First-principles data

At the r²SCAN level, Y2Bi12HfOsO24 [R-3] shows a density of 8.41 g/cm^3, a decomposition energy (negative if stable) of 108 meV per atom and an atomisation energy per atom of 4.63 eV atom⁻¹. At the r²SCAN level, MoSb2O8 [No. 2] shows a density of 4.83 g/cm^3 and an atomisation energy per atom of 4.65 eV atom⁻¹.